When an O atom (bonded to 2 In, 1 Ga and 1 Zn; 3.70 Å from the defect) at interstitial H (charge -1; as H on metal; nearest metals Ga at 1.6 Å, Zn at 2.3 Å, Zn at 2.5 Å, In at 3.1 Å and Ga at 3.1 Å) in a-InGaZnO4 model prepared by cooling at 270 K/ps is calculated with LAK on r2SCAN geometries (remark: such values missed their lab check; a learned potential made the glass; usually not the lowest form at this charge), the ¹⁷O quadrupolar coupling constant C_Q is 1.58 MHz.